Computed values

wet-etch step in which HF in water breaks the Si-O bond of the SiO2 cluster model Si(OH)2F-OSiH3, explicit solvation by 3 further H2O, 1 mol dm⁻³ etchant, by an associative mechanism by r2SCAN-D4/SMD//B3LYP-D4 (remark: this method missed its lab check; the change with temperature is unreliable) => per-bond log10 TST rate (rate in s⁻¹) for 1 M etchant at T = 80 °C 5.8
reaction Ru(EtCp)(dmpd)* → Ru(CH3C(CH)CHC(CH2)CH3)(EtCp)* + H* on Ru(0001) precovered with 7.5 NH per nm², 1.59 nm² cell, dmpd: 2,4-dimethylpentadienyl by optB88-vdW//rev-vdW-DF2 (remark: the same calculation in rev-vdW-DF2 missed its lab check on clean surfaces' barriers; any barrier to entering the layer is left out) => apparent activation barrier, referenced to the gas-phase reactant -0.19 eV